{"formula": "InCuSb2", "sg": "Cmmm", "xc": "DFT (PBEsol)", "calculated band gap [eV]": 0.00}